isolated neutral As–Rb atom pair, lowest electronic state obtained, classical binary collision, repulsive part of the potential only, energy in the centre-of-mass frame
functional: scalar-relativistic Hartree-Fock
remark: not checked against measurements
MTCS at 100 eV: 4.62 Å²
MTCS at 300 eV: 2.74 Å²
MTCS at 1000 eV: 1.45 Å²
MTCS at 3000 eV: 0.762 Å²

isolated neutral Cd–Tl atom pair, lowest electronic state obtained, classical binary collision, repulsive part of the potential only, energy in the centre-of-mass frame
functional: scalar-relativistic CCSD(T)
remark: not checked against measurements
MTCS at 100 eV: 5.88 Å²
MTCS at 300 eV: 3.87 Å²

isolated neutral He–Tc atom pair, lowest electronic state obtained, classical binary collision, repulsive part of the potential only, energy in the centre-of-mass frame
functional: scalar-relativistic PBE0
remark: not checked against measurements
MTCS at 100 eV: 1.55 Å²
MTCS at 300 eV: 0.801 Å²
MTCS at 1000 eV: 0.328 Å²
MTCS at 3000 eV: 0.115 Å²

isolated neutral Pd–Hf atom pair, lowest electronic state obtained, classical binary collision, repulsive part of the potential only, energy in the centre-of-mass frame
functional: scalar-relativistic Hartree-Fock
remark: not checked against measurements
MTCS at 100 eV: 4.85 Å²
MTCS at 300 eV: 3.24 Å²
MTCS at 1000 eV: 1.93 Å²
MTCS at 3000 eV: 1.09 Å²

isolated neutral Rb–Tc atom pair, lowest electronic state obtained, classical binary collision, repulsive part of the potential only, energy in the centre-of-mass frame
functional: scalar-relativistic MP2
remark: not checked against measurements; less sure, as one determinant describes the pair poorly
MTCS at 100 eV: 4.74 Å²
MTCS at 300 eV: 3.04 Å²
MTCS at 1000 eV: 1.66 Å²
MTCS at 3000 eV: 0.862 Å²

isolated neutral Co–Se atom pair, lowest electronic state obtained, classical binary collision, repulsive part of the potential only, energy in the centre-of-mass frame
functional: scalar-relativistic PBE0
remark: not checked against measurements
MTCS at 100 eV: 3.62 Å²
MTCS at 300 eV: 2.31 Å²
MTCS at 1000 eV: 1.26 Å²
MTCS at 3000 eV: 0.632 Å²

an isolated pair of neutral Cl and Cd atoms, lowest electronic state found, classical scattering by the repulsive part of the potential, by centre-of-mass energy
functional: scalar-relativistic r2SCAN
remark: not checked against measurements; the basis may hold a barely bound electron too tightly
MTCS at 3000 eV: 0.636 Å²

isolated neutral Be–Si atom pair, lowest electronic state obtained, classical binary collision, repulsive part of the potential only, energy in the centre-of-mass frame
functional: scalar-relativistic r2SCAN
remark: not checked against measurements
MTCS at 100 eV: 1.58 Å²
MTCS at 300 eV: 0.756 Å²
MTCS at 1000 eV: 0.285 Å²
MTCS at 3000 eV: 0.0900 Å²

isolated neutral Ni–Mo atom pair, lowest electronic state obtained, classical binary collision, repulsive part of the potential only, energy in the centre-of-mass frame
functional: scalar-relativistic r2SCAN
remark: not checked against measurements
MTCS at 100 eV: 3.70 Å²
MTCS at 300 eV: 2.38 Å²
MTCS at 1000 eV: 1.37 Å²
MTCS at 3000 eV: 0.737 Å²

isolated neutral P–Kr atom pair, lowest electronic state obtained, classical binary collision, repulsive part of the potential only, energy in the centre-of-mass frame
functional: scalar-relativistic MP2
remark: not checked against measurements
MTCS at 100 eV: 3.98 Å²
MTCS at 300 eV: 2.25 Å²
MTCS at 1000 eV: 1.08 Å²
MTCS at 3000 eV: 0.503 Å²

an isolated pair of neutral Sc and Hg atoms, lowest electronic state found, classical scattering by the repulsive part of the potential, by centre-of-mass energy
functional: scalar-relativistic PBE0
remark: not checked against measurements
MTCS at 100 eV: 4.63 Å²
MTCS at 300 eV: 2.86 Å²
MTCS at 1000 eV: 1.58 Å²
MTCS at 3000 eV: 0.838 Å²

isolated neutral V–La atom pair, lowest electronic state obtained, classical binary collision, repulsive part of the potential only, energy in the centre-of-mass frame
functional: scalar-relativistic r2SCAN
remark: not checked against measurements
MTCS at 100 eV: 4.31 Å²
MTCS at 300 eV: 2.73 Å²
MTCS at 1000 eV: 1.47 Å²
MTCS at 3000 eV: 0.772 Å²

isolated neutral Cu–Bi atom pair, lowest electronic state obtained, classical binary collision, repulsive part of the potential only, energy in the centre-of-mass frame
functional: scalar-relativistic MP2
remark: not checked against measurements
MTCS at 100 eV: 4.73 Å²
MTCS at 300 eV: 3.09 Å²

isolated neutral O–Au atom pair, lowest electronic state obtained, classical binary collision, repulsive part of the potential only, energy in the centre-of-mass frame
functional: scalar-relativistic PBE0
remark: not checked against measurements
MTCS at 100 eV: 2.99 Å²
MTCS at 300 eV: 1.85 Å²
MTCS at 1000 eV: 0.971 Å²
MTCS at 3000 eV: 0.473 Å²

an isolated pair of neutral Ge and Sr atoms, lowest electronic state found, classical scattering by the repulsive part of the potential, by centre-of-mass energy
functional: scalar-relativistic CCSD(T)
remark: not checked against measurements
MTCS at 100 eV: 4.45 Å²
MTCS at 300 eV: 2.67 Å²
MTCS at 1000 eV: 1.43 Å²
MTCS at 3000 eV: 0.758 Å²

isolated neutral Na–W atom pair, lowest electronic state obtained, classical binary collision, repulsive part of the potential only, energy in the centre-of-mass frame
functional: scalar-relativistic LDA
remark: not checked against measurements
MTCS at 100 eV: 3.57 Å²
MTCS at 300 eV: 2.09 Å²
MTCS at 1000 eV: 1.08 Å²
MTCS at 3000 eV: 0.546 Å²